Calculated properties

compound & space group & method & calculated absorption onset relative to the band gap [eV] & direct-transition absorption onset at α = 10 × 10⁴ cm⁻¹ [eV] & direct absorption coefficient at 589 nm [per μm] & ideal PCE at 0.5 μm absorber thickness (direct transitions only) [%] \\
\hline
TaS2BrCl & P-1 & r2SCAN+rVV10 shifted to the HSE06 gap & 0.34 & 4.05 & 0.00 & 8.8 \\
ZnGa$_{3}$ON$_{3}$ & #1 & r2SCAN shifted to the HSE06 gap & 0.39 & 4.11 & 1.8 & 22.8 \\
La3CuGeSe7 & P63 & r2SCAN+rVV10 shifted to the HSE06 gap & 0.36 & 2.94 & 0.00 & 11.0 \\
Ta$_{3}$PoI$_{7}$ & #156 & r2SCAN shifted to the HSE06 gap + spin-orbit coupling & 0.17 & 1.96 & 14 & 27.1 \\